According to DFT-PBEsol, rock-salt scandium monoselenide (space group Fm-3m) (-0.75% biaxial strain in the (110) plane) has a density of states within about 0.2 eV of the Fermi level of 0.583 states/eV per atom, a mean Fermi velocity of 6.725 10⁵ m/s, an energy relative to the unstrained cell of 1.136 meV/atom and a mean in-plane stress, positive in tension of -1.260 GPa.
At the SCAN level, ordered Hf$_{0.5}$Zr$_{0.5}$Mo (space group Fm-3m) (remark: doubtful: the average over energy may be far from the value at the Fermi level itself, and can even change the other way) shows a density of states within about 0.2 eV of the Fermi level of 1.641 states/eV per atom.
At the DFT-PBEsol level, CaRuN (space group P42/mmc) shows a density of states within about 0.2 eV of the Fermi level of 0.545 states/eV per atom, a shear modulus (Hill average) of 69.91 GPa, a Young's modulus (Hill average) of 177.6 GPa, an elastic constant C11 of 419.4 GPa, an elastic constant C12 of 76.77 GPa and an elastic constant C13 of 61.25 GPa.
At the DFT-PBEsol level, Zr2Se (space group P63/mmc) (+1% biaxial strain in the (11-20) plane) shows a density of states within about 0.2 eV of the Fermi level of 0.549 states/eV per atom, an energy relative to the unstrained cell of 2.888 meV/atom and a mean in-plane stress, positive in tension of 2.119 GPa.
According to r²SCAN+SOC, HfTiSi (space group P4/nmm) (+1.6% uniaxial strain along [110]) has a density of states within about 0.2 eV of the Fermi level of 0.782 states/eV per atom, an energy relative to the unstrained cell of 2.814 meV/atom and a uniaxial stress, positive in tension of 3.389 GPa.
At the DFT-HSE06 level, Al$_{2}$MgSi$_{2}$ (space group P-3m1) shows a density of states within about 0.2 eV of the Fermi level of 0.087 states/eV per atom.
According to DFT-PBEsol, NiAlH6 (space group R-3) has a density of states within about 0.2 eV of the Fermi level of 0.137 states/eV per atom, a shear modulus (Hill average) of 29.33 GPa, a Young's modulus (Hill average) of 67.76 GPa, an elastic constant C11 of 65.56 GPa, an elastic constant C12 of -4.38 GPa and an elastic constant C13 of 19.01 GPa.
According to r²SCAN-L, Sc3As2 (space group R-3m) has a density of states within about 0.2 eV of the Fermi level of 0.883 states/eV per atom.